Computed values

When solid Ba2(C9H19N4)4 (C9H19N4 has SMILES CC(=CC(C)=NN(C)C)[N-]N(C)C) (molecular solid, space group: P-1, formula units per primitive cell: 1) is calculated with rev-vdW-DF2 (remark: this method missed its lab check on differences between like compounds; melting and decomposition are ignored; this method overstates metal-organics' vapor pressures, on average over tenfold; a very soft mode may overstate the entropy and pressure; this functional's sublimation energies depend on the pseudopotentials), the log10 vapour pressure (Pa) at 25 °C is -11.0, the log10 vapour pressure (Pa) at 175 °C is -0.1, the log10 vapour pressure (Pa) at 225 °C is 2.0, the log10 vapour pressure (Pa) at 275 °C is 3.8 and the T_subl at p_sat = 1 Torr is 500 K.

We ran r2SCAN-D4//rev-vdW-DF2 on solid Mo(C5H8N2)(CO)5 (C5H8N2 has SMILES Cn1[c-][n+](C)cc1) (molecular crystal, space group Cc, 4 formula units per primitive cell, hypothetical packing copied from the Cr analogue) (remark: the same calculation in rev-vdW-DF2 missed its lab check on differences between like compounds; melting and decomposition are ignored; this method overstates metal-organics' vapor pressures, on average over tenfold) and found that its log10 vapour pressure (Pa) at 25 °C is 0.0, its log10 vapour pressure (Pa) at 75 °C is 2.5, its log10 vapour pressure (Pa) at 125 °C is 4.4 and its T_subl at p_sat = 1 Torr is 339 K.

We ran rev-vdW-DF2 on solid Bi(iPr)3 (molecular crystal, space group Pc, 2 formula units per primitive cell) (remark: this method missed its lab check on differences between like compounds; melting and decomposition are ignored; this method overstates metal-organics' vapor pressures, on average over tenfold; the crystal's vibrations may need more k-points; this functional's sublimation energies depend on the pseudopotentials) and found that its log10 vapour pressure (Pa) at -25 °C is -0.6, its log10 vapour pressure (Pa) at 25 °C is 2.2, its log10 vapour pressure (Pa) at 75 °C is 4.2 and its T_subl at p_sat = 1 Torr is 296 K.

When solid Fe(C9H11O)(C5H5) (C9H11O has SMILES CCCC([O-])=C1C=CC=C1) (molecules packed in space group P212121, Z(primitive) = 4) is calculated with r2SCAN+rVV10//rev-vdW-DF2 (remark: the same calculation in rev-vdW-DF2 missed its lab check on differences between like compounds; melting and decomposition are ignored), the log10 vapour pressure (Pa) at 25 °C is -3.5, the log10 vapour pressure (Pa) at 75 °C is -0.6, the log10 vapour pressure (Pa) at 125 °C is 1.5, the log10 vapour pressure (Pa) at 175 °C is 3.2 and the T_subl at p_sat = 1 Torr is 415 K.

We ran r2SCAN+rVV10//rev-vdW-DF2 on solid Zn(hmds)2 (molecular crystal, SG P21/c, 4 f.u./primitive cell) (remark: the same calculation in rev-vdW-DF2 missed its lab check on differences between like compounds; melting and decomposition are ignored; a very soft mode may overstate the entropy and pressure) and found that its log10 vapour pressure (Pa) at 25 °C is -0.6.

We ran PBE0-D4//rev-vdW-DF2 on solid Cu(C7H11N2)(C6H12) (C7H11N2 has SMILES CC([NH-])=CC1=NCCC1, C6H12 has SMILES C=CC(C)(C)C) (molecular crystal, space group P212121, 4 formula units per primitive cell) (remark: the same calculation in rev-vdW-DF2 missed its lab check on differences between like compounds; melting and decomposition are ignored; this method overstates metal-organics' vapor pressures, on average over tenfold) and found that its log10 vapour pressure (Pa) at 25 °C is -0.2, its log10 vapour pressure (Pa) at 75 °C is 2.2, its log10 vapour pressure (Pa) at 125 °C is 4.0, its log10 vapour pressure (Pa) at 175 °C is 5.4 and its T_subl at p_sat = 1 Torr is 346 K.

We ran r2SCAN+rVV10//rev-vdW-DF2 on solid Cu3(C5HF6N2)3 (C5HF6N2 has SMILES FC(F)(F)c1cc(C(F)(F)F)[n-]n1) (molecular crystal, SG P-1, 2 f.u./primitive cell) (remark: the same calculation in rev-vdW-DF2 missed its lab check on differences between like compounds; melting and decomposition are ignored; a very soft mode may overstate the entropy and pressure) and found that its log10 vapour pressure (Pa) at 125 °C is -5.2, its log10 vapour pressure (Pa) at 175 °C is -2.4 and its log10 vapour pressure (Pa) at 225 °C is -0.2.